{"formula": "orthorhombic In2O2ClBr", "sg": "No. 25", "xc": "MACE-MPA-0+D3(BJ) (machine-learned potential)", "formation energy per atom [eV atom⁻¹]": -1.57}
{"formula": "tetragonal Au3Hf5", "sg": "No. 123", "xc": "PET-OMat-S (machine-learned potential)", "formation energy per atom [eV atom⁻¹]": -0.45}